Task: estimate the DFT (r2SCAN) result for a Ga atom (neighbours O at 1.83, 1.86 and 1.87 Å; H at 1.60 Å; nearest metal In at 3.25 Å; 1.6 Å from the defect) at an O vacancy holding one H (charge -1; as H on metal; the missing O was bonded to 2 In, 1 Ga and 1 Zn; nearest metals Zn at 1.8 Å, In at 1.8 Å, Ga at 1.9 Å, In at 2.7 Å and Ga at 3.3 Å) in amorphous InGaZnO4 cooled from the melt at 270 K/ps (remark: such values missed their lab check; a learned potential made the glass; it may ionize in a larger cell; metals trap two of the electrons, and in HSE06 such forms are almost never as stable as charge +1; includes a lasting rearrangement of the glass).
Answer: ⁷¹Ga quadrupolar coupling constant C_Q 18.1 MHz and quadrupolar asymmetry 0.56